First-principles data

[DFT-r2SCAN] ordered FeSe0.5Te0.5 (space group Pmmn), uniaxial strain ε = -2.4% along [001]: D(E) averaged from about 0.2 eV below to about 0.2 eV above E_F = 0.924 states/eV per atom, DOS spin polarization near E_F = -40.00 %, largest on-site spin moment = 2.324 μ_B
[DFT-r2SCAN] Ru3Cu (space group P-6m2): D(E) averaged from about 0.2 eV below to about 0.2 eV above E_F = 0.697 states/eV per atom, average band velocity magnitude at E_F = 5.348 10⁵ m/s
[DFT-r2SCAN] GaGe3 (space group Fm-3m) (remark: doubtful): D(E) averaged from about 0.2 eV below to about 0.2 eV above E_F = 0.528 states/eV per atom, average band velocity magnitude at E_F = 10.71 10⁵ m/s
[rSCAN] BaYAs (space group I4/mmm): D(E) averaged from about 0.2 eV below to about 0.2 eV above E_F = 0.917 states/eV per atom